Calculated properties

Calculations on orthorhombic GeMoO$_{5}$ in Cmcm with r²SCAN+U yield a theoretical density of 4.91 g/cm^3 and an E$_{hull}$ (compound itself excluded from the hull) of 155 meV per atom. Calculations on hexagonal Ta$_{3}$B$_{2}$C$_{2}$ in P-6m2 with r2SCAN yield a theoretical density of 13.64 g/cm^3, an E$_{hull}$ (compound itself excluded from the hull) of 57 meV per atom, an E$_{coh}$ per atom of 8.02 eV per atom and a density of states at the Fermi energy of 0.37 per eV per atom. Calculations on orthorhombic RuGa$_{2}$ in Fddd with r2SCAN yield a theoretical density of 9.51 g/cm^3, an E$_{hull}$ (compound itself excluded from the hull) of -66 meV per atom and an E$_{coh}$ per atom of 4.43 eV per atom. With r2SCAN, we obtain for MnTiN2 in Pna21 a theoretical density of 4.44 g/cm^3, an E$_{hull}$ (compound itself excluded from the hull) of 51 meV per atom and an E$_{coh}$ per atom of 5.59 eV per atom.